DFT results

Co<sub>8</sub>Ir intermetallic [I4/mmm], (3 0 1) slab by r2SCAN → work function 5.1 eV
scandium mercury nitride Sc<sub>3</sub>HgN [Pm-3m], (1 1 0) slab by r2SCAN → work function 2.6 eV
YPd<sub>2</sub>In<sub>2</sub> intermetallic [P2<sub>1</sub>/m], (1 0 -1) slab by r2SCAN → work function 4.3 eV
Ba2GaSnN [P21/m], (001) surface by r2SCAN → work function 2.4 eV
face-centered cubic Pb(3 3 1) slab by r2SCAN → work function 3.8 eV [experiment: Pb (Fm-3m): work function = 3.97 eV (photoelectric)]
Si1 Te1 Zr1(0 0 1) slab [P4/nmm] by r2SCAN+rVV10 → work function 4.9 eV
Co<sub>3</sub>Sn<sub>2</sub> intermetallic [R-3m], (02-21) slab by r2SCAN → work function 4.4 eV
Hf2Si [I4/mcm], (312) surface by r2SCAN → work function 3.8 eV
nickel gallium oxide Ni<sub>2</sub>GaO<sub>4</sub> [Fd-3m], (3 1 0) slab by r2SCAN → work function 5.6 eV
Ti2Ta2In [R-3m], (0001) surface by r2SCAN → work function 4.2 eV
NaPt<sub>2</sub>Ga<sub>4</sub> intermetallic [Pnma], (0 0 1) slab by r2SCAN → work function 3.7 eV
TiVRe<sub>2</sub> intermetallic [Fm-3m], (1 1 0) slab by r2SCAN → work function 4.7 eV